ScTaN2O (Pmc21) by r²SCAN => theoretical smallest direct gap 2.299 eV
Mg2ZnCdTe4 (Pm, #6), (001) plane strained biaxially by +2.4% by WC => theoretical smallest direct gap 1.152 eV
Ag2CdSiS3Te (Cm, #8) by rev-vdW-DF2 => theoretical smallest direct gap 0.679 eV
Cu4Hg2SiGeS8 (Pm, #6), uniaxial strain ε = +0.5% along [100] by MS-B86bl => theoretical smallest direct gap 0.471 eV
BaNiO2 (Cmcm, #63), [001]–[010] shear strain: +2.4% by r²SCAN => theoretical smallest direct gap 0.852 eV
Zn2FeH6 (Fm-3m, #225) by r²SCAN => theoretical smallest direct gap 2.609 eV
Pb2ZnSSe2 (Imm2, #44) by DFT-LDA => theoretical smallest direct gap 1.357 eV
CsCdP (P63/mmc, #194) by TPSS => theoretical smallest direct gap 0.357 eV